Calculated properties

compound  system  method  remark  result
thermal ALD of Mo on Mo(110) from MoCp2Cl2, then O2, then H2  doses: 10 Pa for 2 s then 100 Pa for 10 s then 100 Pa for 10 s, with 5 s purges  a mean-field microkinetic model on RPBE//rev-vdW-DF2 (worse than guessing on published processes)  this model missed its lab check; the precursor already loosens a ligand as it lands; the model has no sink for the precursor's carbon, so any that stays limits growth; saturation is unsure, as dense layers rebuild the surface; no growth of Mo, with solid Mo4O11 favoured; that may be false, as this functional puts deposition too far uphill  net GPC (Mo, 200 °C) 0.00 atoms/nm²; net GPC (Mo, 300 °C) 0.00 atoms/nm²
thermal ALD of Mo5Si3 on Si-terminated Mo5Si3(110) from MoCl4, then SiHCl3, then H2  doses: 10 Pa for 2 s then 100 Pa for 10 s then 100 Pa for 10 s, with 5 s purges  a mean-field microkinetic model on optB88-vdW//rev-vdW-DF2 (worse than guessing on published processes)  this model missed its lab check; some by-products' volatility is assumed; no growth of Mo5Si3, with solid MoCl2 favoured; that may be false, as this functional puts deposition too far uphill  net GPC (Mo, 100 °C) 0.00 atoms/nm²; net GPC (Si, 100 °C) 0.00 atoms/nm²
thermal ALD of MoSi2 on Si-terminated hexagonal MoSi2(10-11) from MoF6, then SiH2I2  doses: 10 Pa for 2 s then 100 Pa for 10 s, with 5 s purges  a mean-field microkinetic model on rev-vdW-DF2 (worse than guessing on published processes)  this model missed its lab check; some by-products' volatility is assumed; saturation is unsure, as dense layers rebuild the surface; no growth of MoSi2; that may be false, as this functional puts deposition too far uphill  net GPC (Mo, 100 °C) 0.00 atoms/nm²; net GPC (Si, 100 °C) 0.00 atoms/nm²; net GPC (Mo, 200 °C) 0.077 atoms/nm²; net GPC (Si, 200 °C) 0.00 atoms/nm²